DFT results

1. InAs/Al0.625Ga0.375As0.4375Sb0.5625 heterostructure, coherently strained to (110)-oriented InP: HSE06+SOC conduction band offset (Al0.625Ga0.375As0.4375Sb0.5625 relative to InAs) 1.06 eV, calculated band gap E_g of InAs 0.375 eV, calculated band gap E_g of Al0.625Ga0.375As0.4375Sb0.5625 1.42 eV
2. In0.5Al0.0625Ga0.4375As/Al0.625Ga0.375As0.25Sb0.75 heterostructure, coherently strained to (001)-oriented InP: HSE06+SOC conduction band offset (Al0.625Ga0.375As0.25Sb0.75 relative to In0.5Al0.0625Ga0.4375As) 0.897 eV, valence band offset (In0.5Al0.0625Ga0.4375As relative to Al0.625Ga0.375As0.25Sb0.75) -0.437 eV, calculated band gap E_g of In0.5Al0.0625Ga0.4375As 0.742 eV, calculated band gap E_g of Al0.625Ga0.375As0.25Sb0.75 1.20 eV
3. β-(Al0.25Ga0.75)2O3/β-(Al0.75Ga0.25)2O3 heterostructure, coherently strained to (001)-oriented β-(Al0.75Ga0.25)2O3: a dielectric-dependent hybrid+SOC conduction band offset (β-(Al0.75Ga0.25)2O3 relative to β-(Al0.25Ga0.75)2O3) 1.05 eV, calculated band gap E_g of β-(Al0.25Ga0.75)2O3 5.74 eV, calculated band gap E_g of β-(Al0.75Ga0.25)2O3 7.04 eV
4. In0.75Al0.125Ga0.125As/In0.75Al0.25As0.125P0.875 heterostructure, coherently strained to (001)-oriented In0.625Al0.375As: HSE06+SOC conduction band offset (In0.75Al0.25As0.125P0.875 relative to In0.75Al0.125Ga0.125As) 0.554 eV, valence band offset (In0.75Al0.125Ga0.125As relative to In0.75Al0.25As0.125P0.875) 0.377 eV, calculated band gap E_g of In0.75Al0.125Ga0.125As 0.637 eV, calculated band gap E_g of In0.75Al0.25As0.125P0.875 1.57 eV
5. GaAs0.3125Sb0.6875/Al0.875Ga0.125As0.75Sb0.25 on InP(001): HSE06+SOC conduction band offset (Al0.875Ga0.125As0.75Sb0.25 relative to GaAs0.3125Sb0.6875) 0.130 eV, valence band offset (GaAs0.3125Sb0.6875 relative to Al0.875Ga0.125As0.75Sb0.25) 0.724 eV, calculated band gap E_g of GaAs0.3125Sb0.6875 0.652 eV, calculated band gap E_g of Al0.875Ga0.125As0.75Sb0.25 1.51 eV
6. SiGe (Ge fraction 0.65625)/SiGe (Ge fraction 0.09375) heterostructure, coherently strained to (001)-oriented Si: HSE06+SOC conduction band offset (Si0.90625Ge0.09375 relative to Si0.34375Ge0.65625) -0.211 eV, valence band offset (Si0.34375Ge0.65625 relative to Si0.90625Ge0.09375) 0.589 eV, calculated band gap E_g of Si0.34375Ge0.65625 0.668 eV, calculated band gap E_g of Si0.90625Ge0.09375 1.05 eV
7. GaN/In0.375Ga0.625N on In0.25Ga0.75N(10−10): HSE06+SOC conduction band offset (In0.375Ga0.625N relative to GaN) -0.673 eV, calculated band gap E_g of GaN 2.73 eV, calculated band gap E_g of In0.375Ga0.625N 1.94 eV
8. Al0.125Ga0.875As0.5625Sb0.4375/In0.4375Ga0.5625As0.75Sb0.25 heterostructure, coherently strained to (001)-oriented InAs0.5625P0.4375: HSE06+SOC conduction band offset (In0.4375Ga0.5625As0.75Sb0.25 relative to Al0.125Ga0.875As0.5625Sb0.4375) -0.351 eV, valence band offset (Al0.125Ga0.875As0.5625Sb0.4375 relative to In0.4375Ga0.5625As0.75Sb0.25) 0.0845 eV, calculated band gap E_g of Al0.125Ga0.875As0.5625Sb0.4375 0.606 eV, calculated band gap E_g of In0.4375Ga0.5625As0.75Sb0.25 0.339 eV
9. GaAs0.5Sb0.5/In0.25Al0.75As on InP(001): HSE06+SOC conduction band offset (In0.25Al0.75As relative to GaAs0.5Sb0.5) 0.301 eV, valence band offset (GaAs0.5Sb0.5 relative to In0.25Al0.75As) 0.711 eV, calculated band gap E_g of GaAs0.5Sb0.5 0.741 eV, calculated band gap E_g of In0.25Al0.75As 1.75 eV
10. InGaAs (In fraction 0.5625)/InGaAs (In fraction 0.25) heterostructure, coherently strained to (001)-oriented InP: HSE06+SOC conduction band offset (In0.25Ga0.75As relative to In0.5625Ga0.4375As) 0.0863 eV, valence band offset (In0.5625Ga0.4375As relative to In0.25Ga0.75As) -0.0786 eV, calculated band gap E_g of In0.5625Ga0.4375As 0.601 eV, calculated band gap E_g of In0.25Ga0.75As 0.609 eV
11. SiGe (Ge fraction 0.875)/SiSn (Sn fraction 0.125) heterostructure, coherently strained to (001)-oriented Si: HSE06+SOC conduction band offset (Si0.875Sn0.125 relative to Si0.125Ge0.875) -0.360 eV, valence band offset (Si0.125Ge0.875 relative to Si0.875Sn0.125) 0.426 eV, calculated band gap E_g of Si0.125Ge0.875 0.534 eV, calculated band gap E_g of Si0.875Sn0.125 0.600 eV
12. InAlAs (In fraction 0.5)/InGaSb (In fraction 0.3125) heterostructure, coherently strained to (110)-oriented In0.875Al0.125As: HSE06+SOC conduction band offset (In0.3125Ga0.6875Sb relative to In0.5Al0.5As) 0.387 eV, calculated band gap E_g of In0.5Al0.5As 0.990 eV
13. ZnO/MgZnO (Mg fraction 0.375) heterostructure, coherently strained to (10−10)-oriented Al0.5Ga0.5N: HSE06+SOC conduction band offset (Mg0.375Zn0.625O relative to ZnO) 0.463 eV, calculated band gap E_g of ZnO 2.49 eV, calculated band gap E_g of Mg0.375Zn0.625O 3.35 eV
14. GaSb/InAlAs (In fraction 0.5625) heterostructure, coherently strained to (001)-oriented In0.54Al0.46As: HSE06+SOC conduction band offset (In0.5625Al0.4375As relative to GaSb) -0.456 eV, valence band offset (GaSb relative to In0.5625Al0.4375As) 1.09 eV, calculated band gap E_g of GaSb 0.653 eV, calculated band gap E_g of In0.5625Al0.4375As 1.29 eV
15. LaYO3/BiLuO3 heterostructure, coherently strained to (001)-oriented LaYO3: a dielectric-dependent hybrid+SOC (remark: this method failed a lab check: barrier for electrons) conduction band offset (BiLuO3 relative to LaYO3) -2.47 eV
16. InGaAs (In fraction 0.625)/In0.4375Al0.5Ga0.0625As0.75P0.25 heterostructure, coherently strained to (001)-oriented InP: HSE06+SOC conduction band offset (In0.4375Al0.5Ga0.0625As0.75P0.25 relative to In0.625Ga0.375As) 0.691 eV, valence band offset (In0.625Ga0.375As relative to In0.4375Al0.5Ga0.0625As0.75P0.25) 0.319 eV, calculated band gap E_g of In0.625Ga0.375As 0.536 eV, calculated band gap E_g of In0.4375Al0.5Ga0.0625As0.75P0.25 1.55 eV